Computed values

Compound & Space group & Theory & Remark & Energy of mixing from BeTe and MgTe in the F-43m structure [meV/atom] \\
\hline
Mg3BeTe4 & P-43m & B3LYP & doubtful: it includes the strain energy of another functional's geometry & 41.94 \\